Computed values

## gas-phase reaction MoF6 + C6H5OH → Mo(OC6H5)F5 + HF, second reactant: a molecular model of a phenolic hydroxyl; surface modeled: an oxidised carbon mask, or a resist
ωB97M-V//ωB97X-D3(BJ) results
remark: not checked against measurements
activation enthalpy at 298 K (from separated reactants, singlet path): 52.1 kJ/mol

## the gas-phase protolysis CoCp2 + HI → CoCpI + CpH
PW6B95-D3(BJ)//ωB97X-D3(BJ) results
remark: the same calculation in ωB97M-V missed its lab check on activation energies
activation enthalpy at 298 K (from separated reactants, quartet path): 60.1 kJ/mol

## the gas-phase protolysis IrCp(CO)2 + HI → IrI(CO)2 + CpH
PW6B95-D3(BJ)//ωB97X-D3(BJ) results
remark: the same calculation in ωB97M-V missed its lab check on activation energies
activation enthalpy at 298 K (from separated reactants, singlet path): 104.6 kJ/mol

## gas-phase reaction Si(CH3)3(OCH3) + cyclo[OSiH2OSiH2OSiH2] → Si(CH3)3(OSiH2OSiH2OSiH2OCH3), second reactant: a molecular model of a siloxane ring of three Si; surface modeled: silica
ωB97M-V//ωB97X-D3(BJ) results
remark: not checked against measurements
activation enthalpy at 298 K (from separated reactants, singlet path): 90.6 kJ/mol

## gas-phase abstraction pathway from SiHCl3 + CH3 to SiCl3 + CH4
r2SCAN-D4//ωB97X-D3(BJ) results
remark: the same calculation in ωB97M-V missed its lab check on activation energies
activation enthalpy at 298 K (from separated reactants, doublet path): 10.4 kJ/mol

## gas-phase proton-transfer reaction WO2Cl2 + HI → WO2ClI + HCl
CCSD(T)//ωB97X-D3(BJ) results
remark: the same calculation in ωB97M-V missed its lab check on activation energies; its basis overbinds saddles with such heavy atoms, so the barrier is probably too low
activation enthalpy at 298 K (from separated reactants, singlet path): 53.3 kJ/mol

## the gas-phase reaction MoO2Br2 + Si(OH)2(OSiH3)2 → MoO(OSi(OH)(OSiH3)2)(OH)Br2, second reactant: a molecular model of a geminal silanol; surface modeled: silica
PW6B95-D3(BJ)//ωB97X-D3(BJ) results
remark: not checked against measurements
activation enthalpy at 298 K (from separated reactants, singlet path): 48.9 kJ/mol

## gas-phase oxidative-addition pathway from RhCl(CO) + CH3OH to RhH(CH3O)Cl(CO)
PBE0-D3(BJ)//ωB97X-D3(BJ) results
remark: the same calculation in ωB97M-V missed its lab check on activation energies
activation enthalpy at 298 K (from separated reactants, singlet path): 33.4 kJ/mol